Computed values

At the BEEF-vdW level, neutral Va_{Pd} (site 5 of 5) in Pd12VY3 in P4/mmm (32-atom cell, chemical potentials of the pure elements) (remark: doubtful: it includes the strain energy of another functional's geometry) shows a defect formation energy of 1.53 eV. At the HSE06 level, Rh2CoSeS3 in R-3m (remark: doubtful: it includes the strain energy of another functional's geometry) shows an enthalpy of mixing ΔH_mix from the Fd-3m end members CoRh2S4 and CoRh2Se4 of 4.282 meV/atom. At the HSE03 level, a wolframite-type scandium tantalate(110) slab (3.7 Å thick film) shows an EA of 2.73 eV. According to HSE12s+SOC, a HgCaBr2(11-20) slab in R-3m (14.5 Å thick film) (remark: doubtful: the result may owe much to the strain of another method's geometry) has an E_vac − E_VBM of 4.80 eV. According to AM05, neutral v_{Ba} (site 2 of 5) in Ba3Ge4 in Cmmm (28-atom cell, Ba-rich growth conditions) (remark: doubtful: it includes the strain energy of another functional's geometry) has a defect formation energy of 2.73 eV. According to PBEsol, a GaNiRhMn(110) slab in F-43m (4.2 Å thick film) has a magnetic moment per atom of 1.12 μ_B/atom. According to HSE12s, an Al5Ni2TaTi2(100) slab in P4/mbm (17.2 Å thick film) (remark: doubtful: it includes the strain energy of another functional's geometry) has a surface formation energy of 1.63 J/m2. At the PET-MAD-S 1.6 (machine-learned potential) level, CdMgSeTe in Cc shows an average volume per atom of 30.8 Å³/atom. According to HSE06, Zr2SeS in Pc (remark: doubtful: it includes the strain energy of another functional's geometry) has an enthalpy of mixing ΔH_mix from the I41md end members ZrS and ZrSe of 25.79 meV/atom. According to r²SCAN+rVV10, Sn4Ge4Se7S5 in P1 has a CBM effective mass of 0.99 m₀. According to r2SCAN, a FeCa3N3(010) slab in Cmcm (9.9 Å thick film) has a maximum local spin moment of 2.313 μ_B. At the r2SCAN level, Sb_{Te} (site 3 of 4) in ZnCd6Se3Te4 in Cm (25% Sb-doped) shows a unit-cell parameter a of 14.86 Å, a unit-cell parameter b of 4.367 Å, a unit-cell edge length c of 13.56 Å, an avg. dopant–NN distance (4 neighbors) of 2.766 Å and a ΔV/V (per-atom volumes) of -0.458 %.